formula  case  method  remark  result
clean TiN(100) surface  reaction [C3H3N2]* + Ru(EtCp)2 → EtCp* + [C3H3N2]Ru(EtCp)* (Ru(EtCp)2 = bis(ethylcyclopentadienyl)ruthenium) at a full inhibitor layer of imidazole (bound by imidazole → C3H3N2* + ½ H2; 3.9 per nm²), less one molecule per cell,, 1.78 nm² cell, gas at 10 Pa  transition-state theory on rev-vdW-DF2//r2SCAN+rVV10  not checked against measurements; a lower path may exist; from a constrained structure, not a true saddle; the constraint may raise the top; with estimated vibrations  Arrhenius activation energy of the reaction from the adsorbed state at 250 °C 1.70 eV; log10 of the first-order rate constant for reaction of the adsorbed species, in s⁻¹, at 250 °C -3.2; log10 of the rate constant of the reverse reaction in s⁻¹ at 250 °C 9.1; log10 of the one-way (forward) rate per site in s⁻¹ at 250 °C, with no reverse reaction -4.8
Cu2O(100) with 5.6 bridging OH per nm² (a model of copper's native oxide), carrying the product of Ru(cymene)(chd) → C16H21Ru* + H* (by C-H scission, and then H2O leaves to the gas, taking the surface's OH with it)  reaction Ru(cymene)(C6H7)* + H2 → Ru(C6H7)(H2)* + cymene (with the co-reactant's H-H bond parted), 1.43 nm² cell, gas at 10 Pa  transition-state theory on HSE06-D3(BJ)//r2SCAN+rVV10  not checked against measurements; a lower path may exist; crowded by its periodic images; from a constrained structure, not a true saddle; the precursor's own reaction is doubtful; with estimated vibrations  Arrhenius activation energy of the reaction from the adsorbed state at 250 °C 1.70 eV; log10 of the first-order rate constant for reaction of the adsorbed species, in s⁻¹, at 250 °C -3.9
hydroxyl-covered ($\bar{1}$11) face of monoclinic-phase HfO$_{2}$ with 2.3 singly coordinated and 2.3 bridging OH species per nm²  reaction O-H* + MoF6 → O-MoF5* + HF (with that O pulled off the surface), 1.31 nm² cell, gas at 10 Pa  transition-state theory on ωB97M-V//r2SCAN+rVV10  r2SCAN+rVV10 missed its lab check on sticking probabilities; a lower path may exist; includes a rearrangement of the surface; the adsorbed and transition states count from slightly different forms of the surface; the adsorbed molecule has a nearly broken bond; with estimated vibrations  Arrhenius activation energy of the reaction from the adsorbed state at 250 °C 0.64 eV; log10 of the first-order rate constant for reaction of the adsorbed species, in s⁻¹, at 250 °C 7.0
Si$_{0.5}$Ge$_{0.5}$(100) surface with each dimer's Si bearing OH and its Ge bearing H, on alternate sides of the dimer row  reaction O-H* + Ru(EtCp)2 → O-Ru(EtCp)* + EtCpH (Ru(EtCp)2 = bis(ethylcyclopentadienyl)ruthenium) at a full inhibitor layer of (dimethylamino)trimethylsilane (bound by SiMe3(NMe2) + H* → SiC3H9* + C2H7N; 3.3 per nm²), less one molecule per cell,, 1.22 nm² cell, gas at 10 Pa  transition-state theory on HSE06-D3(BJ)//r2SCAN+rVV10  not checked against measurements; one random arrangement of the alloy; with estimated vibrations  Arrhenius activation energy of the reaction from the adsorbed state at 250 °C 2.55 eV; log10 of the first-order rate constant for reaction of the adsorbed species, in s⁻¹, at 250 °C -12.2; log10 of the rate constant of the reverse reaction in s⁻¹ at 250 °C 12.4; log10 of the reaction probability per surface collision at 250 °C -22.0
α-cristobalite SiO$_{2}$(101) slab with 4.9 Si-H terminations per nm² of surface  reaction Si-H* + RuO4 → Si-(RuO4·H)*, 1.63 nm² cell, gas at 10 Pa  transition-state theory on HSE06-D3(BJ)//r2SCAN+rVV10  r2SCAN+rVV10 missed its lab check on sticking probabilities; a lower, reacted state exists  Arrhenius activation energy of the reaction from the adsorbed state at 250 °C 0.37 eV; log10 of the first-order rate constant for reaction of the adsorbed species, in s⁻¹, at 250 °C 8.4; log10 of the rate constant of the reverse reaction in s⁻¹ at 250 °C -24.9; log10 of the reaction probability per surface collision at 250 °C -4.0
bare (110) face of tungsten  reaction AlMe2(OiPr) → AlC4H10O* + CH3* (AlMe2(OiPr) = isopropoxodimethylaluminium) at a full inhibitor layer of butanethiol (bound by BuSH → C4H9S* + ½ H2; 6.1 per nm²), 1.48 nm² cell, gas at 10 Pa  transition-state theory on rev-vdW-DF2//r2SCAN+rVV10  not checked against measurements; from a constrained structure, not a true saddle; the inhibitors move aside, over an unknown barrier; the top may be a constrained point on the way into the layer; with estimated vibrations  Arrhenius activation energy of the reaction from the adsorbed state at 250 °C 3.60 eV; log10 of the first-order rate constant for reaction of the adsorbed species, in s⁻¹, at 250 °C -23.9; log10 of the reaction probability per surface collision at 250 °C -39.4
hydroxylated monoclinic ZrO$_{2}$ ($\bar{1}$11) surface with a bridging OH density of 4.5 nm⁻²  reaction Ru(cymene)(chd) → Ru(cymene)* + chd (Ru(cymene)(chd) = (1,3-cyclohexadiene)(p-cymene)ruthenium), 1.33 nm² cell, gas at 10 Pa  transition-state theory on rev-vdW-DF2//r2SCAN+rVV10  this method missed its lab check on sticking probabilities; a higher saddle may lie on the way; a lower path may exist; an approximate top, which may be no true saddle; crowded by its periodic images; other bonds change too  Arrhenius activation energy of the reaction from the adsorbed state at 250 °C 2.45 eV; log10 of the first-order rate constant for reaction of the adsorbed species, in s⁻¹, at 250 °C -9.3; log10 of the rate constant of the reverse reaction in s⁻¹ at 250 °C 3.0; log10 of the reaction probability per surface collision at 250 °C -20.0
bare Ru(0001)  reaction Hf(NMe2)4 → C8H23HfN4* + H* (by C-H scission; Hf(NMe2)4 = tetrakis(dimethylamido)hafnium) at a full inhibitor layer of benzenethiol (bound by PhSH → C6H5S* + ½ H2; 1.9 per nm²), less one molecule per cell,, 1.57 nm² cell, gas at 10 Pa  transition-state theory on optB88-vdW//r2SCAN+rVV10  not checked against measurements; with estimated vibrations  Arrhenius activation energy of the reaction from the adsorbed state at 250 °C 0.46 eV; log10 of the first-order rate constant for reaction of the adsorbed species, in s⁻¹, at 250 °C 8.6; log10 of the rate constant of the reverse reaction in s⁻¹ at 250 °C 7.1; log10 of the reaction probability per surface collision at 250 °C 0.0
Si(100)(2×1) saturated with one NH$_{2}$/H pair per dimer (all NH$_{2}$ on one side of the row)  reaction MoO2Cl2 → MoOCl2* + O*, 1.18 nm² cell, gas at 10 Pa  transition-state theory on optB88-vdW//r2SCAN+rVV10  r2SCAN+rVV10 missed its lab check on sticking probabilities; an approximate top, which may be no true saddle; its electronic state is in doubt; with estimated vibrations  Arrhenius activation energy of the reaction from the adsorbed state at 250 °C 0.68 eV; log10 of the first-order rate constant for reaction of the adsorbed species, in s⁻¹, at 250 °C 6.2; log10 of the rate constant of the reverse reaction in s⁻¹ at 250 °C -3.8; log10 of the reaction probability per surface collision at 250 °C -2.2
model native oxide of Mo: a-MoO$_{3}$, 4.1 OH nm⁻²  reaction O-H* + MoO2Cl2 → O-MoO2Cl* + HCl at a full inhibitor layer of pyridine (bound by pyridine → C5H4N* + H*; 2.0 per nm²), 1.46 nm² cell, gas at 10 Pa  transition-state theory on rev-vdW-DF2//r2SCAN+rVV10  not checked against measurements; a structure isn't fully relaxed; from a constrained structure, not a true saddle; its electronic state is in doubt; one patch of a glass that a learned potential made; with estimated vibrations  Arrhenius activation energy of the reaction from the adsorbed state at 400 °C 0.72 eV; log10 of the first-order rate constant for reaction of the adsorbed species, in s⁻¹, at 400 °C 7.4
amorphous Al$_{2}$O$_{3}$ with 7.2 OH per 100 Å² of surface  reaction WF6 → WF5* + F* at a full inhibitor layer of bis(dimethylamino)dimethylsilane (bound by SiMe2(NMe2)2 + H* → SiC4H12N* + C2H7N; 1.8 per nm²), 1.11 nm² cell, gas at 10 Pa  transition-state theory on optB88-vdW//r2SCAN+rVV10  not checked against measurements; from a constrained structure, not a true saddle; one patch of a glass that a learned potential made; other bonds change too; the slab has a lower form; the top may be a constrained point on the way into the layer; with estimated vibrations  Arrhenius activation energy of the reaction from the adsorbed state at 400 °C 0.21 eV; log10 of the first-order rate constant for reaction of the adsorbed species, in s⁻¹, at 400 °C 9.0; log10 of the reaction probability per surface collision at 400 °C -3.9
bare C54-TiSi2(001)  reaction Hf(NMe2)4 → C8H23HfN4* + H* (by C-H scission; Hf(NMe2)4 = tetrakis(dimethylamido)hafnium), 1.57 nm² cell, gas at 10 Pa  transition-state theory on r2SCAN+rVV10  this method missed its lab check on sticking probabilities; the slab has a lower form  Arrhenius activation energy of the reaction from the adsorbed state at 250 °C 0.85 eV; log10 of the first-order rate constant for reaction of the adsorbed species, in s⁻¹, at 250 °C 4.4; log10 of the rate constant of the reverse reaction in s⁻¹ at 250 °C 11.7
amorphous InGaZnO4 with 6.9 OH per nm²  reaction Ru(dmbd)(CO)3 → Ru(dmbd)(CO)2* + CO (Ru(dmbd)(CO)3 = tricarbonyl(2,3-dimethylbutadiene)ruthenium), 1.16 nm² cell, gas at 10 Pa  transition-state theory on optB88-vdW//r2SCAN+rVV10  r2SCAN+rVV10 missed its lab check on sticking probabilities; one patch of a glass that a learned potential made; the slab has a lower form  Arrhenius activation energy of the reaction from the adsorbed state at 250 °C 1.40 eV; log10 of the first-order rate constant for reaction of the adsorbed species, in s⁻¹, at 250 °C -0.8; log10 of the rate constant of the reverse reaction in s⁻¹ at 250 °C 7.9; log10 of the reaction probability per surface collision at 250 °C -10.1
bare (111) face of copper  reaction [C6H6N]* + Ta(NMe2)5 → NMe2* + [C6H6N]Ta(NMe2)4 (Ta(NMe2)5 = pentakis(dimethylamido)tantalum) at a full inhibitor layer of aniline (bound by aniline → C6H6N* + ½ H2; 5.4 per nm²), less one molecule per cell,, 1.48 nm² cell, gas at 10 Pa  transition-state theory on rev-vdW-DF2//r2SCAN+rVV10  not checked against measurements; a surface atom is drawn up, over an unknown barrier; an inhibitor lifts off the surface, over an unknown barrier; from a constrained structure, not a true saddle; the products lie above the transition state; with estimated vibrations  Arrhenius activation energy of the reaction from the adsorbed state at 250 °C 1.74 eV; log10 of the first-order rate constant for reaction of the adsorbed species, in s⁻¹, at 250 °C -2.6; log10 of the reaction probability per surface collision at 250 °C -17.9
Si$_{3}$N$_{4}$ (amorphous, 4.3 F and 4.3 NH per nm² of surface)  reaction Ru(dmbd)(CO)3 → Ru(dmbd)(CO)2* + CO (Ru(dmbd)(CO)3 = tricarbonyl(2,3-dimethylbutadiene)ruthenium), 1.16 nm² cell, gas at 10 Pa  transition-state theory on optB88-vdW//r2SCAN+rVV10  r2SCAN+rVV10 missed its lab check on sticking probabilities; a higher saddle may lie on the way; an unconfirmed saddle; an upper limit; its edge-sharing tetrahedra may be unusually reactive; one patch of a glass that a learned potential made; the slab has a lower form  Arrhenius activation energy of the reaction from the adsorbed state at 250 °C 1.70 eV; log10 of the first-order rate constant for reaction of the adsorbed species, in s⁻¹, at 250 °C -3.0; log10 of the reaction probability per surface collision at 250 °C -12.7
bare (110) face of molybdenum  reaction [O]* + Mo(CO)6 → [O]Mo(CO)5* + CO at a full inhibitor layer of acetic acid (bound by AcOH → C2H3O* + O* + ½ H2; 3.9 per nm²), 1.54 nm² cell, gas at 10 Pa  transition-state theory on rev-vdW-DF2//r2SCAN+rVV10  not checked against measurements; from a constrained structure, not a true saddle; the top may be a constrained point on the way into the layer; with estimated vibrations  Arrhenius activation energy of the reaction from the adsorbed state at 250 °C 1.00 eV; log10 of the first-order rate constant for reaction of the adsorbed species, in s⁻¹, at 250 °C -0.7; log10 of the rate constant of the reverse reaction in s⁻¹ at 250 °C 2.2; log10 of the reaction probability per surface collision at 250 °C -13.9